Calculated properties

| crystal | symmetry | case | theory | remark | result |
|---|---|---|---|---|---|
| BeZnSi2P4 | I-4 | Si vacancy, site 2b at 0 0 0.5 | DFT-HSE06 | further charges may be stable | (+2/+1) defect level above the top of the valence band 0.44 eV; (+2/+1) defect level below the bottom of the conduction band 1.53 eV; (+1/0) defect level above the top of the valence band 0.59 eV; (+1/0) defect level below the bottom of the conduction band 1.38 eV |
| rock-salt CeN | - | (110) slab, half a plane of CeN termination above CeN | DFT-r2SCAN | - | directionally averaged tensile surface stress 0.5 N/m |